Task: estimate the r2SCAN+rVV10 result for the reaction O-H* + TaCl5 → O-TaCl4* + HCl (first ligand exchange) on hydroxylated hexagonal-phase La$_2$O$_3$ (0001) (OH coverage = 10.0 nm⁻²) (1.20 nm² cell) (remark: not checked against measurements).
Answer: reaction energy from separated reactants to separated products -2.22 eV, reaction energy ΔE, separated reactants → adsorbed products (before desorption) -2.54 eV and E$_{des}$ of the gaseous product 0.32 eV

Task: estimate the B3LYP-D4/C-PCM result for the aqueous cleavage of the Si-O bond of Si(OH)2F-OSiH3 (a cluster model of SiO2) by HF (2 further explicit waters, etchant at 1 mol/L, associative path) (remark: this method missed its lab check).
Answer: rise in G at 25 °C evaluated between the same two points as the ωB97M-V barrier 54.1 kJ/mol

Task: estimate the PBEsol result for Mo at the Σ5(001) twist GB in fcc Rh (1.38 solute atoms per nm²) (remark: the same calculation in r2SCAN missed its lab check).
Answer: impurity segregation energy at its preferred segregation site, relative to its preferred site in bulk rhodium (negative if bound) -0.17 eV

Q: What does optB88-vdW//rev-vdW-DF2 give for the formation of CH$_2$OH* and H* from CH$_3$OH* on the Ru(0001) slab with Cp preadsorbed at a surface density of 1.3 nm⁻² (1.59 nm² cell) (remark: the same calculation in rev-vdW-DF2 missed its lab check on clean surfaces' barriers; the clean surface's cell may differ in width)?
A: The coverage-induced shift of the transition-state energy from its clean-surface value, both relative to the gas phase is 0.10 eV.

Q: What does ωB97M-V/SMD//B3LYP-D4 give for the aqueous oxidation of the Si-Si bond of Si(OH)-Si at a corner of a ten-atom cage cut from silicon and capped with H, as on a (111) face (a cluster model of silicon) by H2O2 with HF (3 further explicit waters, etchant at 1 mol/L, its parts already together, an alternative to the lowest path found, multistep oxidation) (remark: this method missed its lab check)?
A: The Δ‡G at 25 °C (greatest increase from the reactants or any preceding local minimum) is 109.4 kJ/mol.

Q: What does binary-encounter-Bethe (BEB) theory on G0W0 levels//ωB97X-D3(BJ) give for gaseous Ca(O2CH)2 (name: bis(formato)calcium) (remark: not checked against measurements)?
A: The total electron impact ionisation cross-section at 12 eV is 0.144 Å², the total electron impact ionisation cross-section at 15 eV is 1.27 Å², the total electron impact ionisation cross-section at 20 eV is 3.64 Å², the total electron impact ionisation cross-section at 30 eV is 7.54 Å², the total electron impact ionisation cross-section at 50 eV is 11.3 Å² and the total electron impact ionisation cross-section at 70 eV is 12.5 Å².

Q: What does transition-state theory with Eckart tunneling on PW6B95-D3(BJ)//ωB97X-D3(BJ) give for the vapor-phase oxidative addition (OA) step Mo(C$_6$H$_6$)(CO)$_2$ + SiH$_2$Cl$_2$ → Mo(SiH$_2$Cl)(C$_6$H$_6$)Cl(CO)$_2$ (remark: the same calculation in ωB97M-V missed its lab check on rates; part of the path wasn't followed, so the barrier may be higher; overstated, as the saddle lies below the reactants; may be far slower at low pressure)?
A: The log10 of the high-pressure-limit rate constant (cm³ molecule⁻¹ s⁻¹) at 100 °C is -9.6, the log10 of the high-pressure-limit rate constant (cm³ molecule⁻¹ s⁻¹) at 200 °C is -10.2, the log10 of the high-pressure-limit rate constant (cm³ molecule⁻¹ s⁻¹) at 300 °C is -11.0 and the log10 of the high-pressure-limit rate constant (cm³ molecule⁻¹ s⁻¹) at 400 °C is -11.7.

Q: What does HSE06 on r2SCAN+rVV10 geometries give for cation-codoped polar orthorhombic ZrO$_2$ containing Sc (6.25% of cation sites) and W (3.12% of cation sites) (stress-free, one quasi-random Zr29Sc2WO64 cell, lowest unconstrained path found for polarization reversal in 32 formula units)?
A: The computed bandgap (at the transition state) is 4.44 eV.

Q: What does ωB97M-V//ωB97X-D3(BJ) give for the homogeneous gas-phase protolytic reaction between MoBr$_4$ and HCOOH producing Mo(HCOO)Br$_3$ and HBr (remark: this method missed its lab check on activation energies)?
A: The enthalpy of activation at 298 K (triplet pathway, from separated reactants) is 26.4 kJ/mol.

Q: What does r2SCAN give for an O atom (bonded to 3 Ga; 2.71 Å from the defect) at an O vacancy holding one H (charge -1; as H on metal; the missing O was bonded to 3 Ga; nearest metals Ga at 1.8 Å, Ga at 1.8 Å, Ga at 1.9 Å, Zn at 3.6 Å and Ga at 3.6 Å) in amorphous Ga-Zn oxide (Ga:Zn = 5:1) (remark: not checked against measurements; a learned potential made the glass; metals trap two of the electrons; without the cell's charged background, about 0.2 eV higher per unit of positive charge; with the core hole its sign may differ)?
A: The initial-state ΔBE(O 1s) vs. the O mean in the defect-free film is 0.25 eV and the O 1s binding energy shift without final-state effects, relative to the same atom in the absence of the defect is 0.02 eV.

Q: What does r2SCAN give for an As vacancy with added H near the interface of Al2O3 on In-terminated InAs(001) (2.0 Å into the InAs from interface 1, the upper cation-terminated (001) face of InAs against Al2O3) (remark: one site in one model; a nearby site is lower; a lower state of another sort isn't counted; includes a wider rearrangement of the stack; the defect moves or rebonds away from this site; its depth differs with its charge; not checked against measurements)?
A: The energy gained by binding H, relative to interstitial H 7.0 Å into InAs, for E$_F$ at the InAs valence-band edge is 0.12 eV, the binding energy of H (positive for bound) referenced to the H interstitial 7.0 Å deep in InAs, E$_F$ at midgap of InAs is 0.12 eV and the dissociation energy to interstitial H 7.0 Å inside the InAs, Fermi level at the bottom of the InAs conduction band is 0.12 eV.

Task: estimate the r2SCAN result for one impact of a neutral 25 eV Ar atom on uncovered Al(100) substrate (incident along the normal, aimed at a point 0.1 Å from the highest Al atom, on a line that passes 0.10 Å from Al at the top and 1.90 Å from Al 2.1 Å below the top, slab at 0 K, at the moment of the greatest force on the projectile) (remark: not checked against measurements; one trajectory, not a mean).
Answer: potential energy V (zero for the slab at rest with the projectile far away) 11.01 eV

Task: estimate the r2SCAN+rVV10 result for a short-circuited IrO$_2$(100)/Hf$_{0.5}$Zr$_{0.5}$O$_2$(001)/IrO$_2$(100) capacitor with a polar Pca2_1 film and O-terminated electrodes (8 cation planes thick, ordered alloy, rutile IrO2 strained to fit the film, abrupt single-domain model, polarization counted from cubic fluorite, with 1/2 O added and 1/2 H added for each outermost cation at its top interface, polarized toward the top interface) (remark: not checked against measurements).
Answer: out-of-plane polarisation at the film centre normalised to the bulk value 101 %

Task: estimate the r2SCAN-D4//ωB97X-D3(BJ) result for the reaction of AlCl2F with HCl to form AlCl3 and HF in the gas phase.
Answer: molar reaction enthalpy Δ$_r$H at T = 298 K 26.7 kJ/mol

Q: What does r2SCAN+rVV10//rev-vdW-DF2 give for the reaction Si3H8* → SiH3SiH2* + SiH3* on Si-terminated tetragonal MoSi2(112) precovered with 3.6 (Cp) per nm² (1.65 nm² cell) (remark: the same calculation in rev-vdW-DF2 missed its lab check on clean surfaces' barriers; the barrier may be too high, as the path starts above the reactants' lowest state; the layer rearranges into a higher form than its reference, and a lower one may exist; the search may have missed a lower arrangement of the layer)?
A: The activation barrier relative to the adsorbed reactant is 1.71 eV and the TS energy vs. gas-phase reactant is 1.28 eV.

Q: What does HISS give for H_i in a-In-Ga-O (In:Ga = 1:5) (180-atom sample no. 3, Fermi level at the conduction band minimum, against ½H2) (remark: a learned potential made the glass; the activation energy is too high, to judge by measurements)?
A: The E$_f$ + E$_m$ (lowest formation energy, long-range migration barrier), q = +1 is 0.94 eV.

Q: What does r2SCAN give for an O atom (neighbours Zn at 2.01 Å (which has 4 O), In at 2.15 Å (6 O), In at 2.16 Å (6 O), In at 2.18 Å (5 O); 2.27 Å from the defect) at an O vacancy holding one H (charge +1; as H on metal; the missing O was bonded to 3 In and 1 Zn; nearest metals In at 2.0 Å, Zn at 2.0 Å, In at 2.3 Å, In at 2.4 Å and Ga at 3.2 Å) in amorphous In-Ga-Zn oxide (In:Ga:Zn = 2:1:1) (remark: not checked against measurements; a learned potential made the glass; without the cell's charged background, about 0.2 eV higher per unit of positive charge; with the core hole its sign may differ)?
A: The initial-state ΔBE(O 1s) vs. the O mean in the defect-free film is -0.05 eV and the O 1s binding energy shift without final-state effects, relative to the same atom in the absence of the defect is 0.86 eV.

Task: estimate the PBEsol result for the band of the Ir-C stretch of CH2 bonded to C and Ir (one mode per cell) at the reacting site before the step ZnEt* → Zn* + Et* (earlier: ZnEt2 dissociates at its bond to Et) on bare (111)-oriented Ir (1.0 nm² cell).
Answer: mean bond length ⟨r⟩ of the stretching bonds 2.118 Å

Q: What does r2SCAN+rVV10 give for CoCp(CO)2 adsorbed on bare NiSi(010), in the setting Pnma, whose b is the shortest axis (coverage 0.89 per nm², intact) (remark: partly dissociated, with a bond stretched by over 18%; the thin slab distorts; the surface is metastable, as it has a lower form)?
A: The deformation energy of the surface is 0.67 eV, the deformation energy of the adsorbate is 7.32 eV and the interaction energy of the strained adsorbate and surface in the distortion/interaction analysis is -11.48 eV.

Task: estimate the PW6B95-D3(BJ)//ωB97X-D3(BJ) result for the reactant complex of the gas-phase reaction MoH2Cp2 + Si(OCH3)(OSiH3)3 → MoH(OSi(OSiH3)3)Cp2 + CH4 (singlet; second reactant: a molecular model of a methoxy group; surface modeled: silica) (remark: not checked against measurements).
Answer: enthalpy minus the summed enthalpies of the isolated reactants, all at 298 K -38.8 kJ/mol

Q: What does rev-vdW-DF2 give for the reaction Al(C$_2$H$_5$)(dmap)* → Al(C$_2$H$_5$)* + dmap* on Al-terminated NiAl(100) (dmap: 1-dimethylamino-2-propoxide)?
A: The Al-O bond length in the transition state (breaking bond) is 2.77 Å, the ν$_{imag}$ of the transition state (magnitude, slab frozen) is 111 1/cm and the ZPVE correction to the forward barrier height is -0.03 eV.

Task: estimate the ωB97M(2) with measured sublimation enthalpies result for the reaction Ni(Me-amd)2(g) → Ni(s) + 2 CH3CHNCH3(g) + 2 HCN(g) + H2(g) (Me-amd: N,N'-dimethylacetamidinate) (remark: the same calculation in ωB97M-V missed its lab check).
Answer: ΔH_298K for the reaction 2.66 eV

Task: estimate the LAK on r2SCAN geometries result for an O atom (bonded to 3 In and 1 Zn; 2.94 Å from the defect) at interstitial H (charge -1; as H on metal; nearest metals Zn at 1.7 Å, Zn at 1.7 Å, Zn at 2.6 Å, Zn at 2.7 Å and Zn at 3.0 Å) in amorphous oxide with a metal composition of In:Ga:Zn = 2:1:3 (remark: such values missed their lab check; a learned potential made the glass; usually not the lowest form at this charge; includes a lasting rearrangement of the glass).
Answer: ¹⁷O quadrupolar coupling constant C_Q -1.55 MHz

Q: What does LDA give for Pca2₁ Hf$_{0.5}$Zr$_{0.5}$O$_2$ with 3.12% Sr on cation sites, compensated by vacancies on 1.56% of O sites ((001) film at -3% biaxial strain, one quasi-random Zr16Hf15SrO63 cell, uniform polarization reversal with the polar and spacer layers swapping roles) (remark: not checked against measurements)?
A: The ferroelectric switching barrier is 59.1 meV per formula unit, the end-point energy difference of the switching path (final minus initial) at fixed dopant arrangement is 30.8 meV per formula unit and the switched charge density along c divided by two (P$_s$) is 59.2 μC/cm².